First-principles data

PBEsol run on rutile O₂Ti [P4₂/mnm, no. 136], (101) surface plane, 12.5 Å film finished: conduction band minimum below the vacuum level = 4.8 eV [observed: O2Ti (rutile, P42/mnm): electron affinity = 4 eV (single crystal, derived from Au barrier height, assuming effective mass 9 m0, Au Schottky barrier)]
PBE run on CCaFKO₃, (112̄0) thin film, about 8 Å thick, with Se for the outermost O finished: conduction band minimum below the vacuum level = 2.1 eV
PBEsol run on CaCl2 [Fm-3m], (110) surface, 7.0 Å film finished: conduction band minimum below the vacuum level = 1.7 eV
PBEsol+U run on O₄SiTi [Cmmm, no. 65], (100) surface plane, 12.6 Å film finished: conduction band minimum below the vacuum level = 5.9 eV